* Ta at the Σ7 (321)[-111] symmetric tilt grain boundary in bcc Mo, substituting for Mo, 5.38 solute atoms per nm²: PBEsol + Landauer transport (remark: the same calculation in r2SCAN missed its lab check on pure metals' clean boundaries; the solute changed the boundary's structure; may not be converged) solute-induced increase in specific grain boundary resistance 0.093 fΩ m², specific resistance 0.831 fΩ m², average reflection probability R 50.6 %, Landauer conductance divided by cross-sectional area 0.6087 ×10¹⁵ S/m²
* Si$_3$N$_4$ in P6$_3$/m, hexagonal, cleavage along a (10-10) plane decorated with H interstitials, β-Si3N4-type structure, 4.53 H per nm² or 1 per primitive cell of the plane, neutral cell, cut between atomic planes 1.24 Å apart, with Si outermost on both sides: r²SCAN normal traction T$_n$ at rigid opening δ = 2.2 Å 2.41 GPa
* reaction Ti(CH3CH(CH3)O)3(NH)* → Ti(CH3CH(CH3)O)2(NH)* + CH3CH(CH3)O* on N/Ti-terminated TiN(100): RPBE//rev-vdW-DF2 reaction barrier measured from the adsorbed reactant 1.28 eV
* dissociation of GeH$_2$(CO) into GeH(CO) and H in the gas phase: r2SCAN-D4//ωB97X-D3(BJ) (remark: not checked against measurements) bond strength (BDE, 0 K) 2.60 eV
* gas-phase reaction Zr(OEt)4 → Zr(OEt)3 + OEt: a collision-limit estimate on CCSD(T)//PBE0-D3(BJ) (remark: not checked against measurements) log10 of an upper bound on the high-pressure rate constant in s⁻¹ at 200 °C -31.3, log10 of an upper bound on the high-pressure rate constant in s⁻¹ at 300 °C -22.0, log10 of an upper bound on the high-pressure rate constant in s⁻¹ at 400 °C -15.5
* Nb3Be2 in P4/mbm, r2SCAN structure: r2SCAN + SOC + Boltzmann transport with a constant mean free path (remark: not checked against measurements) orbital contribution to the transverse MR ratio (3-axis avg., B·λ = 100 T·nm) 2.9 %, orbital contribution to the transverse MR ratio (3-axis avg., B·λ = 1000 T·nm) 50 %, longitudinal orbital magnetoresistance Δρ/ρ at Bℓ = 100 T nm, averaged over three axes 0.52 %, longitudinal orbital magnetoresistance Δρ/ρ at Bℓ = 1000 T nm, averaged over three axes 8.1 %
* CHNH$_2$* ⟶ NH$_2$* + CH* dissociation on the mixed Ru/Si-terminated (110) facet of RuSi (CsCl type): rev-vdW-DF2 length of the breaking C-N bond in the transition state 2.08 Å, magnitude of the TS imaginary frequency with the slab atoms held fixed 435 cm^-1, net adsorbate charge at the transition state from Bader analysis -1.39 e, zero-point vibrational energy correction to the forward reaction barrier -0.09 eV
* bare Ru(0001) surface, RuO4 adsorbed on a full inhibitor layer of butylphosphonic acid (bound by BuPO3H2 → PC4H10O3* + ½ H2; 5.7 per nm²), less one molecule per cell,, 1.57 nm² cell: transition-state theory on optB88-vdW//r2SCAN+rVV10 (remark: not checked against measurements; it binds more strongly between the inhibitors; the adsorbed precursor is ionized, so this holds only at about one per cell; the reference layer relaxed to a lower form; with estimated vibrations) Arrhenius E$_a$ for molecular desorption at 250 °C 1.39 eV, log10 of the first-order rate constant for molecular desorption in s⁻¹ at 150 °C -1.2, log10 of the first-order rate constant for molecular desorption in s⁻¹ at 250 °C 2.0, log10 of the first-order rate constant for molecular desorption in s⁻¹ at 350 °C 4.1
* asymmetric 52.2° Σ75 (3 -4 0)/(2 -11 10) grain boundary of CsCl-type RuAl with interstitial oxygen, site ranked 90 of 127 from the most stable by a learned potential, 0.75 solute atoms per nm²: PBEsol + Landauer transport (remark: the same calculation in r2SCAN missed its lab check on pure metals' clean boundaries) solute-induced increase in specific grain boundary resistance 0.233 fΩ m², specific resistance 1.51 fΩ m², mean probability of electron backscattering into the (3 -4 0) grain for incidence from that grain 67.3 %, mean probability of electron backscattering into the (2 -11 10) grain for incidence from that grain 67.4 %, Landauer conductance divided by cross-sectional area 0.4454 ×10¹⁵ S/m²
* yttrium nickel boride YNiB$_4$ in I4/mmm, tetragonal, r2SCAN structure: HSE06 Sharvin conductance per unit area through the (001) plane 0.318 ×10¹⁵ S/m², Sharvin conductance per unit area through the (100) plane 0.327 ×10¹⁵ S/m², Sharvin conductance per unit area through the (110) plane 0.319 ×10¹⁵ S/m², Sharvin conductance per unit area through the (101) plane 0.339 ×10¹⁵ S/m², Sharvin conductance per unit area through the (111) plane 0.333 ×10¹⁵ S/m²
* OH-terminated hexagonal La$_2$O$_3$(0001) at a coverage of 10.0 OH nm⁻², reaction SiMe3(NMe2) → SiMe3* + NMe2* (with further changes of bonds; SiMe3(NMe2) = (dimethylamino)trimethylsilane), 1.20 nm² cell: ωB97M-V//r2SCAN+rVV10 (remark: r2SCAN+rVV10 missed its lab check on barriers; the slab has a lower form; the surface has many forms, and lower ones may exist) activation barrier from the adsorbed state 1.09 eV, energy of the transition state with respect to the separated reactants 0.30 eV
* SiHMe3 adsorbed on W(110), with half a layer of O in threefold hollows (2×1), coverage 0.88 per nm², intact: vdW-DF2 (remark: not checked against measurements) adsorption energy E$_{ads}$ (negative = exothermic) -0.62 eV
* RhH on Si-terminated RhSi(011) in the MnP structure, indexed with b < a < c: r2SCAN+rVV10//rev-vdW-DF2 (remark: the same calculation in rev-vdW-DF2 missed its lab check) formation energy referenced to solid rhodium and H$_2$ gas 0.19 eV
* amorphous HfO$_2$ with an initial OH coverage of 6.7 nm⁻², after substitution of 1.7 OH/nm² by Br, 1.20 nm² cell: HSE06//r2SCAN+rVV10 (remark: a rebuilt layer, which a real surface needn't reach; one patch of a glass that a learned potential made) slab VBM vs. vacuum -7.09 eV, conduction band minimum of the slab relative to vacuum -2.14 eV
* Σ79 (10 7 3)[-111] symmetric tilt grain boundary in fcc Cu: r2SCAN + Landauer transport (remark: this method missed its lab check) specific resistance 0.144 fΩ m², average reflection probability R 14.2 %, Landauer conductance divided by cross-sectional area 0.9858 ×10¹⁵ S/m²
* the gas-phase reaction NbEt5 → NbHEt4 + C2H4: CCSD(T)//PBE0-D3(BJ) (remark: not checked against measurements) reaction enthalpy change, ΔH$_{rxn}$ (298 K) 99.9 kJ mol⁻¹